{"formula": "the reaction Al(CH3CH(CH2)CH3)(EtCp)* → Al(CH3CH(CH2)CH3)* + (EtCp)* on Al/Ru-terminated RuAl(110)", "xc": "r²SCAN+rVV10//rev-vdW-DF2", "remark": "this method puts whole depositions too far uphill; an adsorbate's ring lies on the surface, and has nearly left its metal; the slab's lower magnetic state isn't used", "ΔEr (each adsorbed species calculated separately) [eV]": -0.55}
{"formula": "H2 adsorbed on Si-terminated PtSi(011) (axes b < a < c) precovered with 5.1 CH3 per nm²", "case": "slab area 1.58 × 10⁻¹⁴ cm² per cell", "xc": "rev-vdW-DF2", "r(H–H) within the adsorbate [Å]": 0.75}